compound, system, method, remark, result
amorphous InGaZnO4 cooled from the melt at 270 K/ps, "O atom (neighbours Ga at 1.88 Å (which has 5 O), Ga at 1.92 Å (5 O), In at 2.29 Å (6 O); 2.6 Å from the defect) at interstitial H (charge -1; as H on metal; nearest metals Ga at 1.6 Å, Zn at 2.5 Å, Zn at 2.8 Å, Ga at 3.1 Å and Ga at 3.2 Å)", LAK ΔSCF on r2SCAN geometries, "not checked against measurements; a learned potential made the glass; usually not the lowest form at this charge; without the cell's charged background, about 0.2 eV higher per unit of positive charge", "O 1s chemical shift in binding energy, referenced to the average of all O sites in the defect-free film 0.03 eV"
α-cristobalite SiO2(101) with 4.9 single silanols per nm², "O atom (in C5H13OSi; bonded to C and Si; accepting 2 H bonds from O) of the adsorbed product of the step O-SiMe2(NMe2)* + iPrOH → O-SiMe2(OiPr)* + HNMe2 (earlier: SiMe2(NMe2)2 binds at O-H and loses NMe2 as HNMe2), coverage 0.61 per nm²", PBEsol ΔSCF on r2SCAN+rVV10 geometries, not checked against measurements; the product may have lower forms, core-level O 1s binding-energy shift (relative to O bonded to H and C in gaseous iPrOH) -0.37 eV
amorphous indium-gallium oxide (2:1 In:Ga), "O atom (neighbours Ga at 1.91 Å (which has 4 O), Ga at 1.95 Å (6 O), In at 2.15 Å (4 O); 2.25 Å from the defect) at an O vacancy holding one H (charge +1; as H on metal; the missing O was bonded to 2 In and 1 Ga; nearest metals Ga at 1.9 Å, In at 2.0 Å, In at 2.1 Å, Ga at 3.4 Å and In at 3.6 Å)", LAK ΔSCF on r2SCAN geometries, "not checked against measurements; a learned potential made the glass; without the cell's charged background, about 0.2 eV higher per unit of positive charge", "O 1s chemical shift in binding energy, referenced to the average of all O sites in the defect-free film 0.03 eV"
HfO2 on Si(001) with a nitrided SiO2 interfacial layer, O atom (bonded to 4 Hf at 2.06 to 2.47 Å; 3.6 Å into the amorphous HfO2 from the SiO2/HfO2 interface nearest the channel's upper face) in a stack, r2SCAN ΔSCF on HSE06 geometries, atoms' shifts narrowly missed their lab check; one small model of the interface; includes this model's interface dipole, O 1s XPS chemical shift referenced to the mean line in the interior of the amorphous SiO2 above the channel -1.22 eV
amorphous In-Ga-Zn-O (In:Ga:Zn = 5:1:3), O atom (of those within 4 Å) whose 1s level changes most at an O vacancy holding two H (charge 0), HSE06 ΔSCF on r2SCAN geometries, not checked against measurements; a learned potential made the glass; some sites include a lasting rearrangement of the glass, "average O 1s chemical shift from the mean oxygen binding energy in the defect-free film (4 sites) -0.10 eV; O 1s BE shift vs. the defect-free film's O mean (lowest of 4 sites) -0.96 eV; highest of 4 site-resolved oxygen 1s binding-energy shifts, with the oxygen mean in the defect-free film taken as zero 0.42 eV; 1-standard-deviation spread of the O 1s XPS chemical shift over 4 sites 0.61 eV"
"orthorhombic Hf0.5Zr0.5O2 thin film between (111)-oriented TiN electrodes, with 5.6 additional oxygen atoms per square nanometer", O atom (bonded to 1 Hf at 2.03 Å and 3 Ti at 2.12 to 2.15 Å; 3.1 Å from the defect's centre; 1.2 Å outside the electrode's outer plane that the polarization points towards) at Al on Hf's site (3.1 Å into the orthorhombic Hf0.5Zr0.5O2 from the electrode's outer plane that the polarization points towards) in a stack, r2SCAN ΔSCF, atoms' shifts narrowly missed their lab check; one small model of the interface; the oxide has a head-to-head domain wall; the shift's zero is unsure by a few tenths of an eV, core-level O 1s binding-energy shift (relative to the mean line 3 to 5.5 Å from the metal in the orthorhombic Hf0.5Zr0.5O2 without the defect) -0.35 eV
uncovered (111) face of rhodium, "O atom (in H2O; bonded to 2 H, and to Rh of the surface) of reacted H2O2 (split into O (on Rh) and H2O (on Rh)), θ = 1.01 nm⁻²", PBEsol ΔSCF on r2SCAN+rVV10 geometries, not checked against measurements; other products may be lower, "ΔBE(O 1s) vs. O bonded to H and O in H2O2(g), adsorbate-free work function added -2.67 eV"
amorphous indium-zinc oxide (2:1 In:Zn), O atom (of those within 4 Å) whose 1s level changes most at an O vacancy holding one H (charge -1; with two electrons trapped on metals), HSE06 ΔSCF on r2SCAN geometries, "not checked against measurements; a learned potential made the glass; without the cell's charged background, about 0.2 eV higher per unit of positive charge; most sites may ionize in a larger cell; some sites aren't minima in HSE06; most sites include a lasting rearrangement of the glass; most sites are probably less stable than at charge +1", "average O 1s chemical shift from the mean oxygen binding energy in the defect-free film (4 sites) -0.46 eV; O 1s BE shift vs. the defect-free film's O mean (lowest of 4 sites) -0.87 eV; highest of 4 site-resolved oxygen 1s binding-energy shifts, with the oxygen mean in the defect-free film taken as zero 0.01 eV"
a-Al2O3 between two Mo(110) contacts (6.2 extra O/nm²), O atom (bonded to 3 Al at 1.95 to 2.02 Å and 2 Mo at 2.41 to 2.50 Å; 2.7 Å from the defect's centre; 2.2 Å into the amorphous Al2O3 from the electrode's outer plane) at an O vacancy (1.2 Å outside the electrode's outer plane) in a stack, r2SCAN ΔSCF, "atoms' shifts narrowly missed their lab check; one small model of the interface; the stack has a lower, rebuilt form", defect-induced shift in the O 1s binding energy of the same atom 0.03 eV
bare RuAl(110), "O atom (bonded to N, and to Ru of the surface) of intact adsorbed N2O, coverage 1.00 per nm²", RPBE ΔSCF on r2SCAN+rVV10 geometries, "not checked against measurements; at best metastable, as a reacted form is lower", O 1s core-electron binding energy shift (ΔCEBE) relative to O bound to N in an isolated N2O molecule once the adsorbate-free substrate's work function is added -6.76 eV
amorphous In-Ga-Zn-O (In:Ga:Zn = 5:1:6), "O atom (neighbours Zn at 1.93 Å (which has 4 O), Zn at 1.94 Å (5 O), Zn at 1.94 Å (4 O), Zn at 2.10 Å (5 O)), quenched, defect-free, sample ID 1", HSE06 ΔSCF on r2SCAN geometries, not checked against measurements; a learned potential made the glass, "O 1s chemical shift in binding energy, referenced to the average of all O sites in the defect-free film -0.07 eV"
amorphous HfO2 on amorphous Al2O3, O atom (bonded to 2 Al at 1.74 to 2.12 Å and 1 Hf at 1.99 Å; 0.5 Å into the amorphous Al2O3 from the interface) in a stack, r2SCAN ΔSCF on HSE06 geometries, atoms' shifts narrowly missed their lab check; one small model of the interface; the band offset between the layers probably has the wrong sign, O 1s binding energy shift relative to the average inside the amorphous HfO2 0.92 eV
amorphous In-Ga-Zn-O (In:Ga:Zn = 10:1:1), "O atom (neighbours Zn at 1.91 Å (which has 4 O), In at 2.04 Å (5 O), In at 2.10 Å (5 O); 3.45 Å from the defect) at an O vacancy holding one H (charge -1; as H on metal; the missing O was bonded to 2 In and 1 Ga; nearest metals Ga at 2.0 Å, In at 2.7 Å, In at 3.0 Å, In at 3.1 Å and In at 3.4 Å)", LAK ΔSCF on r2SCAN geometries, "not checked against measurements; a learned potential made the glass; it may ionize in a larger cell; metals trap two of the electrons, and in HSE06 such forms are almost never as stable as charge +1; includes a lasting rearrangement of the glass; without the cell's charged background, about 0.2 eV higher per unit of positive charge", "O 1s chemical shift in binding energy, referenced to the average of all O sites in the defect-free film -0.36 eV"
amorphous In-Ga-Zn-O (In:Ga:Zn = 3:1:2), "O atom (neighbours Zn at 1.95 Å (which has 5 O), In at 2.05 Å (5 O), In at 2.05 Å (5 O); 2.61 Å from the defect) at an O vacancy holding one H (charge +1; as H on metal; the missing O was bonded to 3 In; nearest metals In at 2.0 Å, In at 2.3 Å, In at 2.5 Å, Zn at 3.6 Å and In at 3.7 Å)", LAK ΔSCF on r2SCAN geometries, "not checked against measurements; a learned potential made the glass; without the cell's charged background, about 0.2 eV higher per unit of positive charge", "O 1s chemical shift in binding energy, referenced to the average of all O sites in the defect-free film -0.86 eV"
amorphous HfO2 surface at a coverage of 6.7 OH per nm², "O atom (bonded to H and C; donating an H bond to O) of intact adsorbed EtCOOH, θ = 0.84 nm⁻²", HSE06 ΔSCF on r2SCAN+rVV10 geometries, "not checked against measurements; one small patch, and a learned potential made the glass", core-level O 1s binding-energy shift (relative to O bonded to H and C in gaseous EtCOOH) -1.72 eV
monoclinic Ga2O3, "C_O defect, charge -2, on the O site with 4 Ga at 1.87 to 2.07 Å, atom: O with 4 Ga at 1.81 to 2.32 Å, 2.8 Å from the defect", r2SCAN ΔSCF, such values missed their lab check, ΔEB(O 1s) relative to the same site in the perfect lattice -1.44 eV; O 1s binding energy minus its site-averaged value in the defect-free lattice -1.34 eV; O 1s initial-state CLS vs. the equivalent site in defect-free bulk -1.42 eV; final-state contribution to the O 1s core-level shift relative to the same site in the perfect crystal -0.02 eV
Ti3AlC(001)/amorphous HfO2/Ti3AlC(001), O atom (bonded to 1 Al at 1.85 Å and 2 Hf at 2.03 to 2.73 Å; 2.0 Å into the amorphous HfO2 from the electrode's outer plane) in a stack, PBEsol ΔSCF on r2SCAN geometries, atoms' shifts narrowly missed their lab check; one small model of the interface; the stack's own moments are left out; the shift's zero is unsure by a few tenths of an eV, "ΔBE(O 1s) vs. the mean in amorphous HfO2 at 3–5.5 Å from the metal -1.16 eV; initial-state shift of the oxygen 1s binding energy from its average in the amorphous HfO2 at distances of 3 to 5.5 Å from the metal -0.75 eV; O 1s binding-energy shift due to final-state effects (reference: average line in amorphous HfO2, 3 to 5.5 Å from the metal) -0.41 eV"
"clean NiSi(010) (Pnma setting, b the shortest axis)", "O atom (bonded to Mo, and to Si of the surface) of intact adsorbed MoOCl4, θ = 0.89 nm⁻²", r2SCAN ΔSCF on r2SCAN+rVV10 geometries, "not checked against measurements; the thin slab distorts; the surface is metastable, as it has a lower form; at best metastable, as a reacted form is lower", "O 1s core-electron binding energy shift (ΔCEBE) relative to O bound to Mo in an isolated MoOCl4 molecule once the adsorbate-free substrate's work function is added -3.83 eV; O 1s XPS shift due to initial-state effects, relative to Mo-bound O in MoOCl4 vapor, after adding the work function of the surface without adsorbate -1.64 eV; final-state effect on the O 1s core-electron binding energy shift from O bonded to Mo in gaseous MoOCl4, with energy scales aligned by adding the adsorbate-free surface's work function -2.19 eV"
AlN, "O_N-Vac_N, charge -2, atom: O with 3 Al at 1.80 to 1.90 Å, part of the defect", HSE06 ΔSCF on r2SCAN geometries, such values missed their lab check, O 1s core-level shift with respect to O_N in the +1 charge state -2.85 eV
uncovered (111) face of copper, "O atom (bonded to H and C, and to Cu of the surface) of intact adsorbed iPrOH, θ = 1.14 nm⁻²", PBEsol ΔSCF on r2SCAN+rVV10 geometries, not checked against measurements, "core-level O 1s binding-energy shift (relative to O bonded to H and C in gaseous iPrOH, after adding the adsorbate-free surface's work function) -0.97 eV"
SiO2 on (001) silicon, "O atom (bonded to 2 Si at 1.61 to 1.62 Å with an angle of 131°; 3.4 Å from the defect's centre; 1.4 Å into the amorphous SiO2 from the interface) at a Si dangling bond (backed by three Si, a model of the Pb1 centre) (charge 0; spin moment 1 μB; 0.7 Å into the Si from the interface) in a stack", r2SCAN ΔSCF on HSE06 geometries, atoms' shifts narrowly missed their lab check; one small model of the interface; the mean of any spin-split line, defect-induced shift in the O 1s binding energy of the same atom -0.03 eV
SiO2 on the (0001) and (000-1) surfaces of 4H-SiC, O atom (bonded to 2 Si at 1.62 Å with an angle of 166°; 2.3 Å from the defect's centre; 1.8 Å into the amorphous SiO2 from the interface at the C face (000-1) of 4H-SiC) at interstitial H (charge 0; spin moment 1 μB; 0.3 Å into the amorphous SiO2 from the interface at the C face (000-1) of 4H-SiC) in a stack, HSE06 ΔSCF, atoms' shifts narrowly missed their lab check; one small model of the interface; the mean of any spin-split line, defect-induced shift in the O 1s binding energy of the same atom 0.02 eV